First-principles data

| Compound | Space group | Case | Functional | Remark | Result |
|---|---|---|---|---|---|
| elemental silicon | Fd-3m | slip by 1/6[11-2] on the (111) plane, glide set, 3% tensile strain normal to the slip plane, including the work done against the constant normal stress | HSE06 on r2SCAN geometries | not checked against measurements | unstable stacking fault energy γ_usf with relaxation only normal to the slip plane 1846 mJ/m²; GSFE at full slip (normal relaxation only) 31.2 mJ/m² |
| gas-phase dissociation GaCl2(dmp)⁻ (rearranged) → GaCl(dmp)⁻ + Cl | - | dmp: 3-dimethylaminopropyl | ωB97M-V//ωB97X-D3(BJ) | not checked against measurements | dissociation energy D_0 3.46 eV |
| amorphous indium gallium zinc oxide with an atomic ratio of In:Ga:Zn = 1:1:2 | - | In atom (bonded to 6 O at 2.02 to 2.64 Å), quenched, defect-free, sample ID 5 | r2SCAN meta-GGA | such values missed their lab check, which had only other elements; a learned potential made the glass | ¹¹⁵In C_Q -288 MHz; electric field gradient asymmetry parameter 0.43 |
| Al(CH3)3* → Al(CH3)2* + CH3* on Ni(111) | - | - | harmonic transition-state theory on rev-vdW-DF2 | this method missed its lab check on barriers; it probably has a faster way to split; no saddle, as the path falls straight to the products | log₁₀ of the forward rate constant k_f (s⁻¹) at 200 °C 12.9; log₁₀ of the forward rate constant k_f (s⁻¹) at 300 °C 12.8; log₁₀ of the forward rate constant k_f (s⁻¹) at 400 °C 12.6; log₁₀(k_−1/s⁻¹), reverse step, per site with θ = 1 for each reacting adsorbate, T = 300 °C 8.9; log10 of the reactive sticking probability at 300 °C 0.0 |
| oxidation of the Si-Ge bond in the SiGe cluster model SiH(GeH3)2-GeH3 by aqueous peracetic acid | - | multistep oxidation in 1 M etchant with 3 extra explicit solvent waters | PBE0-D3(BJ)/SMD//B3LYP-D4 | this method missed its lab check; ωB97M-V's barriers for Ge and SiGe are far above those from measured etch rates | maximum Gibbs energy rise from the reactants or any minimum to a later transition state at 25 °C 106.7 kJ/mol; log10 k (Eyring, per bond, k in s⁻¹, 25 °C, 1 M etchant) -5.9 |
| gas-phase ion-pair formation e⁻ + BCl3(SMe2) → BCl2(SMe2)⁺ + Cl⁻ + e⁻ | - | - | B2GP-PLYP-D3(BJ)//ωB97X-D3(BJ) | not checked against measurements | thermodynamic energy threshold E_thr at 0 K 6.69 eV |
| hafnium zirconate | Pc | substitutional N impurity at the O site (N_{O}), orthorhombic (polar), (001) planes occupied alternately by Hf and Zr, defect charge +1, O site with CN = 3, C1 local symmetry | RPBE at r2SCAN's lattice | - | length of the defect's N-O bond 1.555 Å |
| adsorbed SiI2OH on the Mo–Si-terminated t-MoSi2(110) surface (t = tetragonal) | - | - | RPBE//rev-vdW-DF2 | the same calculation in rev-vdW-DF2 missed its lab check | reaction energy of formation from gaseous H2O, SiH4, HI and H2 -3.26 eV |
| gaseous AlH(OtBu)⁺ | - | singlet, rearranged, cation of: (tert-butoxo)hydridoaluminium | ωB97X-D3(BJ) | - | E_ZPE 3.618 eV |
| Ge-Sn bond oxidation in an aqueous medium with HO2⁻ as the oxidant (GeSn represented by a Ge(OH)3-SnH3 cluster) | - | multistep oxidation in 1 M etchant with 3 extra explicit solvent waters | LC-ωPBE-D3(BJ)/SMD//B3LYP-D4 | this method missed its lab check | maximum Gibbs energy rise from the reactants or any minimum to a later transition state at 25 °C 86.1 kJ/mol; log10 k (Eyring, per bond, k in s⁻¹, 25 °C, 1 M etchant) -2.3 |
| HCN* → CN* + H* on W(110) | - | - | optB88-vdW//rev-vdW-DF2 | not checked against measurements | ΔE_r (each adsorbed species calculated separately) -0.03 eV |
| Zr5Te4 | I4/m | r2SCAN structure | r2SCAN meta-GGA | - | ⟨v_F⟩ 3.18 ×10⁵ m/s |